Crystal, Symmetry, System, Functional, Remark, Result
delafossite LaCuO2, R-3m, -, DFT-r2SCAN, -, theoretical max. energy gap near E_F 2.778 eV; theoretical highest occupied to lowest unoccupied eigenvalue gap 2.778 eV
Sc3Ni7P4, C2/m, "Pt_Ni (site 2 of 4), substituted fraction x = 1/14", DFT-HSE06, -, substitution energy E_sub -0.09 eV
Ti2Rh3Cu, P-3m1, -, DFT-PBEsol, without LO-TO splitting, highest-frequency Γ mode without LO–TO splitting 285 cm⁻¹
ordered GaP0.2As0.6Sb0.2, Imm2, -, DFT-PBEsol, -, incompressibility 68 GPa